Computed values

- tetragonal U$_{2}$Co$_{2}$In(100) surface [P4/mbm], 14.6 Å thin film: PBEsol mean NN distance 2.559 Å, z$_{max}$ − z$_{min}$ of the slab's atomic positions 13.04 Å, shortest interatomic distance 2.424 Å
- monoclinic LaAs$_{2}$(001) surface [P2$_{1}$/c], 10.2 Å thin film: HSE06 mean NN distance 2.668 Å, z$_{max}$ − z$_{min}$ of the slab's atomic positions 8.392 Å, shortest interatomic distance 2.487 Å
- Sr2FeO3 [Immm], (001) surface, 12.4 Å film: r2SCAN mean NN distance 2.171 Å, z$_{max}$ − z$_{min}$ of the slab's atomic positions 10.41 Å, shortest interatomic distance 1.960 Å
- Ti8Zn [I4/mmm], (100) surface, 8.6 Å film: r2SCAN mean NN distance 2.750 Å, z$_{max}$ − z$_{min}$ of the slab's atomic positions 7.110 Å, shortest interatomic distance 2.672 Å
- orthorhombic FeCoNi(001) surface [Pnma], 14.9 Å thin film: PBEsol mean NN distance 2.407 Å, z$_{max}$ − z$_{min}$ of the slab's atomic positions 13.43 Å, shortest interatomic distance 2.347 Å
- tetragonal SrCa$_{3}$Zn$_{2}$(110) surface [P4mm], 5.3 Å thin film: r2SCAN mean NN distance 3.026 Å, z$_{max}$ − z$_{min}$ of the slab's atomic positions 3.008 Å, shortest interatomic distance 2.959 Å
- CoIn5 [I4/mcm], (100) surface, 3.5 Å film: PBEsol mean NN distance 2.532 Å, z$_{max}$ − z$_{min}$ of the slab's atomic positions 3.050 Å, shortest interatomic distance 2.512 Å
- monoclinic PdV$_{2}$Te$_{6}$ [C2/m], ultrathin sheet, 1 monolayer: r2SCAN+D3(BJ) mean NN distance 2.677 Å, thickness d from the bottommost to the topmost atom 3.706 Å, lattice constant a 3.670 Å, b 19.60 Å